cadmium metatitanate (R3c)
functional: r2SCAN
bulk elastic modulus: 150 GPa
experiment: CdTiO3 (phase not stated): bulk modulus = 214 GPa

diniobium pentoxide (Pmm2)
functional: PBE
maximum first-shell O–neighbour separation r_max: 2.139 Å

In2TlScCl6 (Fm-3m), at 8 GPa
functional: LDA
V/N: 25.0 Å³ per atom

NbIrS4, two-dimensional structure, lattice parameters set to TaNbS4 values
functional: revPBE
EA: 4.77 eV